Simulation summary

We ran PET-OMat-S (machine-learned potential) on AlB2PAs2 (space group Imm2) (+3.6% uniaxial strain along [010]) and found that its energy relative to the unstrained cell is 12.39 meV/atom and its uniaxial stress, positive in tension is 6.674 GPa.

We ran PBEsol on Ag4TiTe4 (silver titanium telluride) (space group I-42m, No. 121) (-4.5% biaxial strain in the (110) plane, other dimensions held) and found that its energy relative to the unstrained cell is 45.53 meV/atom and its mean in-plane stress, positive in tension is -6.519 GPa.

When Sr4Br3Cl5 (space group Pm, No. 6) (+5.4% shear strain between [100] and [010]) is calculated with r2SCAN, the energy relative to the unstrained cell is 2.833 meV/atom and the shear stress is 0.520 GPa.

We ran PBEsol on CdBa2TeO6 (space group R-3, No. 148) (+3.6% biaxial strain in the (0001) plane, other dimensions held) and found that its energy relative to the unstrained cell is 29.02 meV/atom and its mean in-plane stress, positive in tension is 8.117 GPa.